First-principles data

Crystal  Space group  System  Functional  Remark  net magnetic moment μ [μB per atom]  expt.
InCrS3  Cmc21  -  HSE12s  -  0.60  -
Ni5Sn  Cmmm  (100) surface, 5.5 Å film  DFT (PBEsol)  -  0.23  -
tetragonal UNi<sub>2</sub>As<sub>2</sub>  P4/nmm  -  DFT (LDA)  -  0.41  -
tetragonal Fe<sub>3</sub>Pd<sub>5</sub>  P4/mmm  (110)-oriented surface, 9.6 Å film  DFT (r2SCAN)  -  1.43  -
hexagonal GdGa<sub>2</sub>  P6/mmm  (11-20)-oriented surface, 4.2 Å film  PBEsol+SOC  -  2.43  -
orthorhombic dicalcium manganate (Ca<sub>2</sub>MnO<sub>4</sub>)  Pbam  -  PBEsol+U  -  0.43  -
orthorhombic Ca<sub>3</sub>CrN<sub>3</sub>  Cmcm  (001)-oriented surface, 7.5 Å film  r²SCAN+rVV10  doubtful: the cells may be in different spin or electronic states, so their differences needn't come from the stated change  0.05  -
tetragonal MoMn<sub>2</sub>Ga  P4/mmm  (110)-oriented surface, 4.2 Å film  WC  doubtful  1.18  -
hexagonal Mn<sub>3</sub>Cu<sub>4</sub>Ge<sub>2</sub>  P-62m  -  DFT (PBEsol)  -  1.00  -
cubic Fe<sub>3</sub>Ge  Pm-3m  (311)-oriented surface, 4.3 Å film  DFT (r2SCAN)  doubtful: the cells may differ in a second way, such as a distortion that only some of them made, so their differences needn't come from the stated change  2.06  -
VAlO3  P21/m  (110) surface, 10.4 Å film  DFT (PBEsol)  not the ground state  0.40  -
cubic neptunium monotelluride (NpTe)  Pm-3m  (110)-oriented surface, 15.7 Å film  DFT (PBEsol)  -  2.42  -
wolframite-type nickel molybdate  -  (001)-oriented surface, 4.9 Å film  hybrid DFT (HSE06)  not the ground state  0.33  -
tetragonal TiVGe  P4/nmm  (001)-oriented surface, 21.0 Å film  DFT (PBEsol)  -  0.10  -
MnMoP2  P63/mmc  -  DFT (r2SCAN)  -  0.61  -
monoclinic YFeF<sub>6</sub>  C2/m  (100)-oriented surface, 7.9 Å film  DFT (PBEsol)  -  0.61  -
monoclinic Sc<sub>2</sub>CrF<sub>8</sub>  C2/m  -  DFT (r2SCAN)  -  0.36  -
YFe4Si2  P42/mnm  (100) surface, 10.5 Å film  DFT (PBEsol)  -  0.60  -
cubic VRhSb  F-43m  (110)-oriented surface, 6.4 Å film  DFT (PBEsol)  -  0.33  -
MnCO3(010) slab  P2/c  14.3 Å thick film  vdW-DF-C09  not the ground state  1.00  -
orthorhombic CrSeI  Pmmn  atomically thin sheet, 3 layers  HLE17  -  1.00  -
tetragonal PtNi<sub>5</sub>  P4/mmm  (101)-oriented surface, 12.5 Å film  DFT (PBEsol)  -  0.60  -
MnAlSi  P4/nmm  (001) surface, 11.4 Å film  v2-sregTM  -  0.66  -
cubic PuPd<sub>2</sub>  Fd-3m  -  hybrid DFT (HSE06)  -  1.99  -
orthorhombic MnCoGe  Cmcm  -  DFT (r2SCAN)  -  1.45  MnCoGe (TiNiSi type, Pnma): saturation moment per atom = 1.38 μB
Ti4CoPd  P4/mmm  (110) surface, 8.5 Å film  DFT (r2SCAN)  -  0.35  -
orthorhombic MnNi<sub>5</sub>Zn<sub>6</sub>  Immm  (001)-oriented surface, 16.9 Å film  hybrid DFT (HSE06)  -  0.31  -
rhombohedral TiIr<sub>2</sub>RhAl<sub>4</sub>  R-3m  (11-20)-oriented surface, 4.3 Å film  DFT (PBEsol)  not the ground state  0.00  -
monoclinic K<sub>2</sub>MoCl<sub>4</sub>Br<sub>2</sub>  C2/m  -  optPBE-vdW  -  0.22  -
trigonal TlCrVI<sub>6</sub>  P312  (11-20)-oriented surface, 14.2 Å film  DFT (r2SCAN)  -  0.67  -
monoclinic Mg<sub>3</sub>HfTiMnN<sub>6</sub>  C2  -  DFT (r2SCAN)  -  0.25  -
monoclinic Mn<sub>2</sub>Co<sub>4</sub>AlSn  C2/m  -  DFT (PBEsol)  -  1.13  -